Simulation summary

- CaIrNi intermetallic (Imma, #74): DFT-HSE06 (remark: doubtful: the k-mesh, or the interpolation on it, may be too coarse) density of states within about 0.2 eV of the Fermi level 0.438 states/eV per atom
- Ag2In5 intermetallic (C2/m, #12): OFR2 density of states within about 0.2 eV of the Fermi level 0.409 states/eV per atom
- Zr3Ta3Ir2 intermetallic (Pmm2, #25): MS-PBEl density of states within about 0.2 eV of the Fermi level 0.754 states/eV per atom
- PbZnTe2 (lead zinc telluride) (R-3m, #166), at p = 1 GPa: DFT-PBEsol density of states within about 0.2 eV of the Fermi level 0.229 states/eV per atom, mean Fermi velocity 6.234 10⁵ m/s
- V5Te2 (vanadium telluride) (I4/mmm, #139): HSE06+D3(BJ) density of states within about 0.2 eV of the Fermi level 0.560 states/eV per atom
- TaPdTe4 (Cm), -0.5% biaxial strain in the (100) plane: rev-vdW-DF2 density of states within about 0.2 eV of the Fermi level 0.553 states/eV per atom, energy relative to the unstrained cell 0.434 meV/atom, mean in-plane stress, positive in tension -0.507 GPa
- Cu3Bi intermetallic (I4/mmm, #139), fixed Ni3Bi cell: WC density of states within about 0.2 eV of the Fermi level 0.323 states/eV per atom, mean Fermi velocity 9.017 10⁵ m/s
- NbTi6Mo intermetallic (P4/mmm, #123): mBEEF density of states within about 0.2 eV of the Fermi level 1.928 states/eV per atom
- Bi2 In4 S1 Se1 (I-4m2, #119): OFR2 density of states within about 0.2 eV of the Fermi level 0.304 states/eV per atom
- WP2 (Cmc21), +6.75% shear strain between [001] and [100]: OFR2 density of states within about 0.2 eV of the Fermi level 0.177 states/eV per atom, energy relative to the unstrained cell 32.98 meV/atom, shear stress 10.47 GPa
- Rh2NiAg3 (C2/m): DFT-PBEsol density of states within about 0.2 eV of the Fermi level 1.335 states/eV per atom, spin polarisation near the Fermi level -19.15 %, largest spin moment on one atom 0.244 μB
- Li8Cu (C2/m), on the lattice of Ag8Cu: MS-B86bl density of states within about 0.2 eV of the Fermi level 0.413 states/eV per atom
- Fe3CoSi4 (iron cobalt silicide) (R3, #146): optB88-vdW density of states within about 0.2 eV of the Fermi level 0.771 states/eV per atom, spin polarisation near the Fermi level 27.39 %, largest spin moment on one atom 0.358 μB
- Al2 In2 N1 Sb3 (Pmm2, #25): WC density of states within about 0.2 eV of the Fermi level 0.130 states/eV per atom
- Cu1 Pb4 Se2 Te3 (I4mm, #107): r²SCAN+rVV10 density of states within about 0.2 eV of the Fermi level 0.459 states/eV per atom
- 1T-CrTe2 (P-3m1), on the lattice of NbTe2: DFT (LDA) density of states within about 0.2 eV of the Fermi level 0.601 states/eV per atom, mean Fermi velocity 3.911 10⁵ m/s, spin polarisation near the Fermi level 60.06 %, largest spin moment on one atom 2.319 μB
- CaCrRh2 intermetallic (P4/mmm, #123), at p = 3 GPa: DFT-HSE06 density of states within about 0.2 eV of the Fermi level 0.454 states/eV per atom, spin polarisation near the Fermi level 33.35 %, largest spin moment on one atom 3.013 μB
- CoPtRu2Al4 intermetallic (P4mm, #99): HSE03 density of states within about 0.2 eV of the Fermi level 0.307 states/eV per atom
- HfTi2Cu intermetallic (P4/mmm, #123): WC density of states within about 0.2 eV of the Fermi level 0.988 states/eV per atom, mean Fermi velocity 2.177 10⁵ m/s
- Gd3Pt2AuIn3 (P-62m): PBEsol+U density of states within about 0.2 eV of the Fermi level 0.549 states/eV per atom, spin polarisation near the Fermi level -17.82 %, largest spin moment on one atom 6.925 μB
- NbCu2Al intermetallic (P4/mmm, #123): AM05 density of states within about 0.2 eV of the Fermi level 0.630 states/eV per atom, mean Fermi velocity 4.876 10⁵ m/s
- Zr2TiGe6 (zirconium titanium germanide) (C222, #21): BLYP density of states within about 0.2 eV of the Fermi level 0.531 states/eV per atom
- MgLa3N (Pmmm), -3% biaxial strain in the (010) plane, other dimensions held: DFT-r2SCAN density of states within about 0.2 eV of the Fermi level 0.944 states/eV per atom, energy relative to the unstrained cell 15.03 meV/atom, mean in-plane stress, positive in tension -2.960 GPa
- Nb4Al intermetallic (Fmmm, #69): SCAN+rVV10 density of states within about 0.2 eV of the Fermi level 0.917 states/eV per atom